First-principles data

pre-reaction complex of the gas-phase ligand exchange ScHBr2 + AlH3 → ScH2Br + AlH2Br, singlet state | ωB97X-D3(BJ) | Sc-Br bond length (bond that breaks during the reaction): 2.41 Å | Mayer bond order of the Sc–Br bond broken in the reaction: 1.12 | Al-H bond length (bond that breaks during the reaction): 1.72 Å | Mayer bond order of the Al–H bond broken in the reaction: 0.49 | Sc–H separation for the bond created by the reaction: 1.94 Å | MBO(Sc–H) for the bond formed during the reaction: 0.47